DFT results

formula; system; method; remark; binding energy E_b of the carbon 1s level with respect to the vacuum level of the surface without adsorbates (calibrated to one measured line) [eV]
(101) surface of α-cristobalite SiO2 with a single-silanol density of 4.9 nm⁻²; "C atom (in C8H13HfO; bonded to 3 H and Hf) of the adsorbed product of the step O-H* + Hf(MeCp)2Me(OMe) → O-Hf(MeCp)Me(OMe)* + MeCpH, coverage 0.61 per nm²"; PBEsol ΔSCF on r2SCAN+rVV10 geometries; "its lab check passed, but had no case like this; the product may have lower forms"; 288.69